Simulation summary

| compound | case | functional | remark | quadrupole coupling constant C_Q of ¹¹⁵In [MHz] |
|---|---|---|---|---|
| amorphous indium-zinc oxide (1:2 In:Zn) | In atom (bonded to 6 O at 2.11 to 2.40 Å), pristine, quenched model 4 | r2SCAN with semicore states | such values missed their lab check, which had only other elements; a learned potential made the glass | -199 |
| amorphous indium-gallium oxide (2:1 In:Ga) | In atom (bonded to 6 O at 2.13 to 2.38 Å), pristine, quenched model 3 | r2SCAN with semicore states | such values missed their lab check, which had only other elements; a learned potential made the glass | -91 |
| amorphous indium gallium zinc oxide with an atomic ratio of In:Ga:Zn = 3:2:1 | In atom (bonded to 5 O; 3.55 Å from the defect) at interstitial H (charge +1; as a hydroxyl; nearest metals Ga at 2.5 Å, In at 2.6 Å, In at 2.8 Å, In at 3.1 Å and In at 3.3 Å) | HSE06 on r2SCAN geometries | such values missed their lab check, which had only other elements; a learned potential made the glass | -271 |